Computed values

* Zn3AsCl3 [No. 6], Sn_As, 1 in 4: DFT (PBEsol) (remark: doubtful) net magnetic moment of the simulation cell (spin only) 0.333 Bohr magnetons, largest atomic spin magnetic moment 0.046 Bohr magnetons
* (001)-oriented RuGa2 surface [No. 70], 8.7 Å film: HSEsol E_vac − E_F 4.43 eV
* HfTi3O8 [No. 71], N_O (site 2 of 3), 1 in 32: hybrid DFT (HSE06) ΔE_sub 5.13 eV
* CoAgCu6 [No. 123], neutral V_Co, 32-atom cell: PBEsol+DMFT largest screened d-shell local moment in the paramagnetic phase 1.446 Bohr magnetons, largest instantaneous d-shell magnetic moment 1.754 Bohr magnetons
* (100)-oriented Ag7Cu surface [No. 65], 19.4 Å film: DFT (LDA) (remark: doubtful: it includes the strain energy of another functional's geometry) γ_surf 1.38 J m-2
* Ge5Si [No. 157], P_Si, 1 in 6: hybrid DFT (HSE06) (remark: doubtful) ΔE_sub 0.62 eV
* AgInBi [F-43m]: DFT (PBEsol) V/N 26.1 Å^3/atom
* (110)-oriented Ru2Rh2NiAl5 surface [No. 99], 8.4 Å film: GAM density of electronic states g(E) within roughly 0.2 eV on either side of the Fermi level 0.518 states/eV per atom
* Rb3IrO4 [No. 139]: SevenNet-0 (machine-learned potential) formation energy -1.21 eV per atom
* RbMg4P2As [P4/mmm], neutral Mg vacancy, 32-atom cell: DD-RSH-CAM calculated widest band gap in the vicinity of the Fermi level 0.820 eV, calculated E_LUMO − E_HOMO 0.000 eV, net magnetic moment of the simulation cell (spin only) 2 Bohr magnetons, largest atomic spin magnetic moment 0.461 Bohr magnetons
* CrMoCN [P-3m1]: PET-OMat-S (machine-learned potential) formation energy -0.30 eV per atom
* (110)-oriented Ti2Ni surface [No. 63], 8.5 Å film: DFT (r2SCAN) density of electronic states g(E) within roughly 0.2 eV on either side of the Fermi level 1.151 states/eV per atom
* MgY2S3 [I4/mmm], (110) surface, 10.7 Å film: DFT (PBEsol) density of electronic states g(E) within roughly 0.2 eV on either side of the Fermi level 0.354 states/eV per atom
* (110)-oriented ScHfCoZn surface [No. 99], 9.0 Å film: hybrid DFT (HSE06) calculated energy band gap 0.00 eV
* (110)-oriented PtCu surface [No. 26], 4.5 Å film: DFT (r2SCAN) E_vac − E_F 5.35 eV
* Y6ZnTe3S2 [C2/m], neutral Te-on-Y antisite (site 2 of 2), 36-atom cell: DFT (PBEsol) density of electronic states g(E) within roughly 0.4 eV on either side of the Fermi level 0.438 states/eV per atom
* Rh3IrGe4 [No. 6], neutral V_Ge (site 3 of 4), 32-atom cell: DFT (r2SCAN) density of electronic states g(E) within roughly 0.4 eV on either side of the Fermi level 0.479 states/eV per atom
* (100)-oriented Pd8SnAs2 surface [No. 2], 13.4 Å film: r2SCAN+D3(BJ)-ATM calculated energy band gap 0.00 eV
* Al6P2As3Sb [No. 25], neutral V_Al (site 2 of 6), 24-atom cell: DFT (PBEsol) (remark: doubtful: the moment doesn't fit the electron count, so bands are partly filled on this k-mesh) net magnetic moment of the simulation cell (spin only) 0.624 Bohr magnetons, largest atomic spin magnetic moment 0.078 Bohr magnetons
* (010)-oriented ScZnSn surface [No. 62], 4.3 Å film: hybrid DFT (HSE06) E_vac − E_F 4.22 eV
* (010)-oriented In4AlAs3Sb2 surface [No. 8], 8.7 Å film: hybrid DFT (HSE06) (remark: doubtful: it includes the strain energy of another functional's geometry) γ_surf 0.47 J m-2
* SnC2O4 (tin oxalate) [No. 15], Si_C, 1 in 12: rVV10 ΔE_sub -1.45 eV
* Cs2ZrO3 (cesium metazirconate) [No. 63], neutral V_Cs, 36-atom cell, from the pure elements: DFT (LDA) (remark: doubtful: it includes the strain energy of another functional's geometry) energy of formation 4.26 eV
* Au5Cu4, film with its surfaces parallel to the (001) planes, about 7 Å thick: hybrid DFT (HSE06) density of electronic states g(E) within roughly 0.2 eV on either side of the Fermi level 0.171 states/eV per atom
* Zr2ZnAl, (010) film, about 8 Å thick (on the ordered crystal's own axes), with Ga for the outermost Al: DFT (PBEsol) density of electronic states g(E) within roughly 0.2 eV on either side of the Fermi level 1.296 states/eV per atom
* (001)-oriented CrAl4 surface [No. 87], 10.3 Å film: DFT (PBEsol) (remark: doubtful) net magnetization 0.19 μB/atom
* (010)-oriented MgCd2Te3 surface [No. 9], 13.7 Å film: hybrid DFT (HSE06) γ_surf 0.29 J m-2
* K4NiPdTe4 [No. 12]: DFT (PBEsol) K_0 25 GPa
* Rb2NaMnF6 [I4/mmm], (100) surface, 8.8 Å film: DFT (r2SCAN) γ_surf 0.46 J m-2
* Nb7S12 [No. 12], nanosheet, 1 layer: PBEsol+DMFT largest screened d-shell local moment in the paramagnetic phase 0.794 Bohr magnetons, largest instantaneous d-shell magnetic moment 1.790 Bohr magnetons, mass enhancement factor 1.525
* Rh2Co3Ru [No. 2]: DFT (r2SCAN) net magnetization 1.28 μB/atom
* SnSi4C3Ge2 [P3m1], neutral C-on-Ge antisite (site 1 of 2), 30-atom cell: rev-vdW-DF2 density of electronic states g(E) within roughly 0.4 eV on either side of the Fermi level 0.108 states/eV per atom